With PBE0-D3(BJ)//ωB97X-D3(BJ) (ωB97X-V for some structures), we obtain for the gas-phase reaction MoOCl4 + cyclo[CH2SiH2CH2SiH2] → MoO(CH2SiH2CH2SiH2Cl)Cl3 (second reactant: a molecular model of a carbosilane ring of two Si; surface modeled: a low-k organosilicate) (remark: not checked against measurements) an enthalpy of activation at 298 K (singlet pathway, from separated reactants) of 101.1 kJ/mol. Calculations on a doubly H-occupied O vacancy in a-InGaZnO4 (quench rate 270×10¹² K/s) with DD-PBE0 (remark: a learned potential made the glass; not checked against measurements; a larger cell would probably lower r2SCAN's barrier at some sites) yield a between-site standard deviation of the lowest one-step barrier height ΔE‡ for converting a pair of M–H species to H2 (net charge 0) of 0.23 eV.